Simulation summary

Li2MnF4 [C2/c], neutral Mn vacancy, Mn-rich by r²SCAN+U => energy of formation 4.99 eV